First-principles data

Q: What does DFT (r2SCAN) give for Cu₂AlBS₄ in #82 (remark: signs depend on the cell's orientation)?
A: The second-harmonic coefficient (d31) is -5.95 pm/V and the second-harmonic coefficient (d14) is -2.77 pm/V.

Q: What does DFT (r2SCAN) give for NaSnN in P63mc (remark: signs depend on the cell's orientation)?
A: The second-harmonic coefficient (d31) is -10.6 pm/V and the second-harmonic coefficient (d33) is 7.73 pm/V.

Q: What does DFT (r2SCAN) give for InAlS₃ in #36 (remark: signs depend on the cell's orientation)?
A: The second-harmonic coefficient (d32) is 4.85 pm/V, the second-harmonic coefficient (d31) is 3.43 pm/V and the second-harmonic coefficient (d33) is 2.69 pm/V.

Q: What does DFT (r2SCAN) give for Na2ZnSi2O6 in Fdd2 (remark: signs depend on the cell's orientation)?
A: The second-harmonic coefficient (d33) is 0.19 pm/V, the second-harmonic coefficient (d31) is -0.17 pm/V and the second-harmonic coefficient (d32) is 0.05 pm/V.

Task: estimate the DFT (r2SCAN) result for PtSiS in #29 (remark: signs depend on the cell's orientation).
Answer: second-harmonic coefficient (d32) -0.43 pm/V

Task: estimate the DFT (r2SCAN) result for Ba2GeTe2F2 in P-4m2 (remark: signs depend on the cell's orientation).
Answer: second-harmonic coefficient (d31) -0.74 pm/V

Q: What does DFT (r2SCAN) give for wurtzite AlN in P63mc (remark: signs depend on the cell's orientation)?
A: The second-harmonic coefficient (d31) is -0.14 pm/V.

Task: estimate the DFT (r2SCAN) result for Cu2MgSiSeS3 in Cm (remark: signs depend on the cell's orientation).
Answer: second-harmonic coefficient (d32) -2.13 pm/V

Task: estimate the DFT (r2SCAN) result for Al₂TeSe₂ in #109 (remark: signs depend on the cell's orientation).
Answer: second-harmonic coefficient (d33) 4.41 pm/V and second-harmonic coefficient (d31) -0.90 pm/V

Task: estimate the DFT (r2SCAN) result for Ca₂Si₅N₈ in #9 (remark: signs depend on the cell's orientation).
Answer: second-harmonic coefficient (d13) 0.27 pm/V

Task: estimate the DFT (r2SCAN) result for CaAl2SiO6 in Cc (remark: signs depend on the cell's orientation).
Answer: second-harmonic coefficient (d33) -0.10 pm/V

Q: What does DFT (r2SCAN) give for calcium monoaluminate (CaAl₂O₄) in #4 (remark: signs depend on the cell's orientation)?
A: The second-harmonic coefficient (d23) is 0.15 pm/V, the second-harmonic coefficient (d22) is 0.13 pm/V, the second-harmonic coefficient (d16) is -0.03 pm/V and the second-harmonic coefficient (d14) is 0.03 pm/V.

Task: estimate the DFT (r2SCAN) result for Mg3BeAl8O16 in P63mc (remark: signs depend on the cell's orientation).
Answer: second-harmonic coefficient (d33) 0.08 pm/V and second-harmonic coefficient (d31) -0.01 pm/V

Q: What does DFT (r2SCAN) give for MgS in R3m (remark: signs depend on the cell's orientation)?
A: The second-harmonic coefficient (d33) is 0.32 pm/V.

Q: What does DFT (r2SCAN) give for Mg₃BiSb in #156 (remark: signs depend on the cell's orientation)?
A: The second-harmonic coefficient (d33) is 3.06 pm/V.

Task: estimate the DFT (r2SCAN) result for Ca₂SnGeN₄ in #31 (remark: signs depend on the cell's orientation).
Answer: second-harmonic coefficient (d33) -0.78 pm/V